DFT results

crystal, symmetry, theory, interband imaginary permittivity ε″ at 0.5 eV, interband imaginary permittivity ε″ at 0.75 eV, interband imaginary permittivity ε″ at 1 eV, interband imaginary permittivity ε″ at 1.25 eV, interband imaginary permittivity ε″ at 1.5 eV, interband imaginary permittivity ε″ at 2 eV
CaLaPt8B2, P6/mmm, r2SCAN, 80, 46, 39, 35, 20, 20
Ba4CaMg5, P4/mmm, r2SCAN, 58, 35, 16, 9.8, 9.6, 13
Al5Ga3La2, P-4m2, r2SCAN, 50, 50, 47, 43, 32, 25
Cr2WB4, Immm, r2SCAN, 88, 67, 53, 49, 37, 23